Simulation summary

Formula  Symmetry  Case  Method  Remark  Bulk modulus B [GPa]
CuInSiTe4  I-4, tetragonal  -  r2SCAN meta-GGA  -  32
CaCdAl4Ge2  R-3m, rhombohedral  -  PET-OMat-S (machine-learned potential)  -  49
Hf2OsAl3  P63/mmc  -  HSE06 hybrid DFT  -  166
Sr3PbS4  P4/mmm, tetragonal  with the lattice vectors of Sr3CaS4  PET-OMat-S+D3(BJ) (machine-learned potential)  -  61
Zn7STe6  I-4m2  -  PET-OMat-S (machine-learned potential)  -  45
CdHg4Se3Te2  Cm, monoclinic  -  MACE-MPA-0 (machine-learned potential)  -  37
W2Co3PtNi2  Pmm2, orthorhombic  with the lattice vectors of Fe2Co3PtNi2  GGA-PBEsol  -  390
HgIn2PbI3Cl  P-1, triclinic  P1-type order, 47% pairs of dissimilar atoms  MACE-MPA-0 (machine-learned potential)  -  9
HfRuGe  P-6m2, hexagonal  -  HSE06 hybrid DFT  -  192
Co2Pt7  Fmmm, orthorhombic  -  GGA-PBEsol  -  271
LaRuFeSi2  I-4m2, tetragonal  -  GGA-PBEsol  -  131
YFeTl5  I4/mmm  -  MACE-MPA-0 (machine-learned potential)  -  41
IrCu5Al  R3m, rhombohedral  -  PET-OMAD-S (machine-learned potential)  -  165
ZnFe3S4  P-43m, cubic  -  r2SCAN meta-GGA  not the ground state; doubtful  76
ZrCo2Sb  P63/mmc, hexagonal  -  r2SCAN meta-GGA  -  176
Rb3CoH6  Fm-3m, cubic  -  N12  -  22